Task: estimate the HISS result for a nitrogen dangling bond with two Si neighbours and one Ga neighbour plus an added F atom, near the interface of Si$_{3}$N$_{4}$ grown on the polar faces of GaN (amorphous Si$_{3}$N$_{4}$ on GaN(0001) (Ga face), interface no. 1, 1.4 Å from the interface into the Si$_{3}$N$_{4}$) (remark: one site in one model; the site was built around H, so may be tight; a lower structure may be missing; not checked against measurements).
Answer: energy gain on capture of a neutral F atom from vacuum (Fermi level at the centre of the GaN gap, positive if exothermic) 1.07 eV and energy released on binding a free F atom with the Fermi level at the bottom of the GaN conduction band -0.96 eV

Q: What does r²SCAN with semicore states give for an O atom (bonded to 2 Ga and 1 Zn at 1.82 to 1.96 Å) in a-GaZnO (Ga:Zn = 2:1) (non-defective cell, melt-quench realization 3) (remark: such values missed their lab check; a learned potential made the glass)?
A: The ¹⁷O C_Q is 5.90 MHz.

Q: What does binary-encounter-Bethe (BEB) theory on G0W0 levels//ωB97X-D3(BJ) give for gaseous SnCl3(NMe2) (name: trichloro(dimethylamido)tin) (remark: not checked against measurements)?
A: The electron impact energy at maximum σ$_{ion}$ is 70 eV.

Task: estimate the RPBE//r²SCAN+rVV10 result for the reaction N-H* + SiH2Cl2 → N-SiH2Cl* + HCl (first ligand exchange) on NH$_{2}$/H-terminated Si(100)-(2×1), one of each per dimer, with all NH$_{2}$ groups on the same side of the dimer row (1.18 nm² supercell) (remark: r2SCAN+rVV10 missed its lab check on barriers; a barrierless path may exist; a lower path may exist; the saddle covers only part of the step).
Answer: activation barrier relative to the adsorbed state 0.55 eV